| Compound | Space group | Case | Theory | Remark | Result |
|---|---|---|---|---|---|
| Rb2AuRhF6 | Fm-3m | on the lattice of Rb2AgRhF6 | M08-SO | - | calculated band gap Eg 6.09 eV |
| Fe5Co4Ni | P4/m, no. 83 | [100]–[001] shear strain: +1.5% | MACE-MPA-0 (machine-learned potential) | - | strain energy 1.152 meV per atom; tangential stress 2.107 GPa |
| Ir2AgZn5 | I4/mmm | +1% uniaxial strain along [100], other dimensions held | r2SCAN | - | average nearest-neighbour interatomic distance 2.695 Å; shortest bond length from Ir to its first coordination sphere 2.695 Å; longest center-to-vertex distance in the Ir coordination polyhedron 2.783 Å |
| Co7PdNi2 | P3m1, no. 156 | - | mBEEF | - | net spin moment 1.44 Bohr magnetons per atom |
| TaFeGa5 | P4/mmm, no. 123 | -2.25% biaxial strain parallel to (001), zero out-of-plane strain | r2SCAN | doubtful: the k-mesh, or the interpolation on it, may be too coarse | DOS within ~0.2 eV of EF 0.419 states/eV per atom |
| In4Sb | P-3m1, no. 164 | - | LDA | - | DOS within ~0.2 eV of EF 0.494 states/eV per atom |
| CaTiGe2O7 | C2 | +1% biaxial strain in the (001) plane | r2SCANh | - | calculated lowest direct bandgap 4.592 eV |
| COS | R3m, no. 160 | - | MACE-MPA-0+D3(BJ) (machine-learned potential) | - | elastic constant C44 1.93 GPa; Poisson's ratio from the Hill-averaged bulk and shear moduli 0.336 |
| Hf2V3Co | R-3m | at 10 GPa | r2SCAN | - | V/N 14.6 Å3/atom |
| TaCrSi3C5 | P3m1, no. 156 | - | r2SCAN | - | ρ_calc 5.527 g/cm^3; average nearest-neighbour interatomic distance 1.924 Å; lattice parameter along the a axis 3.156 Å; lattice constant c 13.14 Å; average distance from the Cr site to its 4 nearest neighbors 1.964 Å |
| ScRhPb | Pnma | - | r2SCAN | - | ΔHf -0.60 eV per atom |
| epsilon-InSe | P-6m2, no. 187 | - | r2SCAN+D3(BJ) | - | V/N 29.6 Å3/atom |
| BiFe2F9 | P321, no. 150 | - | r2SCAN | not the ground state | directional harmonic mean hole mass ⟨1/mh*⟩⁻¹ 1.289 m_0; largest local magnetic moment (spin contribution) 4.297 μ_B |
| MgScNO | Pbcm, no. 57 | - | DSH | - | calculated band gap Eg 3.64 eV |
| AuS2TaO7 | Cmcm, no. 63 | - | r2SCAN | - | calculated lowest direct bandgap 1.710 eV |
| Ba3La6CoNi2 | P-31m, no. 162 | - | r2SCAN | - | ΔHf -0.05 eV per atom |
| LiCd2AlSe4 | I-4, no. 82 | - | r2SCAN | - | effective mass of electrons 0.19 m_0 |
| ZrPd5Ga | P4/mmm, no. 123 | -2% axial strain in the [001] direction | HSE06 | - | DOS within ~0.2 eV of EF 0.146 states/eV per atom; applied uniaxial stress (σ > 0 for tension) -3.138 GPa |
| Ti3SbO2 | P-3m1, no. 164 | at 3 GPa | PBEsol | - | V/N 12.4 Å3/atom |
| Ag2CdGeSSe3 | P1 | - | PET-OMAD-S (machine-learned potential) | - | polycrystalline transverse sound velocity 1.655 km s⁻¹; Debye temperature from elastic constants 190.7 K |
| Nb3Al | P4/mmm, no. 123 | [110]–[001] shear strain: +4.5% | r2SCAN | - | DOS within ~0.2 eV of EF 0.615 states/eV per atom; strain energy 5.539 meV per atom; tangential stress 2.426 GPa |
| Pb2Cd2S3Te | Amm2, no. 38 | - | LDA | - | calculated band gap Eg 0.78 eV |
| Mg2ZrHfN4 | P2/m, no. 10 | - | GLLB-SC | - | calculated lowest direct bandgap 2.637 eV |
| Ag4CuAl3 | P2/m, no. 10 | - | SevenNet-0 (machine-learned potential) | - | softest optical mode frequency at q = 0 (negative if unstable) 15.53 cm^-1 |